Computed values

hydroxylated α-cristobalite SiO2(101) with 4.9 single silanols per nm², reaction O-Co(iPr-amd)* + HCOOH → O-Co(O2CH)* + HiPr-amd (co-reactant's ligand exchange; following O-H* + Co(iPr-amd)2 → O-Co(iPr-amd)* + HiPr-amd; the grafted Co is bonded to one O and one OH of the surface; iPr-amd = N,N'-diisopropylacetamidinato), 1.63 nm² cell
functional: ωB97M-V//r2SCAN+rVV10
remark: not checked against measurements; the reference surface isn't in its lowest form; the reference surface relaxed to a lower form
adsorption energy before reaction (negative if bound): -0.64 eV
ΔE_rxn from the separated reactants to the separated products: 0.25 eV
reaction energy at the most stable site found, from separated reactants to separated products: 0.02 eV
energy of the adsorbed products relative to the separated reactants, before desorption: -1.42 eV
E_des of the gaseous product: 1.67 eV

a vacancy of O at the 180° domain wall on (010) in polar orthorhombic (Pca21) HfO2, with the tetragonal pattern kept and the polar layers in register, at +1% biaxial strain across the polar axis, charge +2, defect at (0.25, 0.75, 0.25) of the non-polar parent's cell, 3-fold O site, one defect per 53 Å² of wall, wall moving with oxygen staying in its cation tetrahedron
functional: PBEsol on r2SCAN+rVV10 geometries
remark: not checked against measurements; the wall slides freely from some places; uncorrected for its images' field, which can attract the wall
overall energy barrier for the domain wall to pass the defect, easier direction: 0.804 eV
highest overall energy barrier for domain-wall motion past the defect in the harder direction: 0.823 eV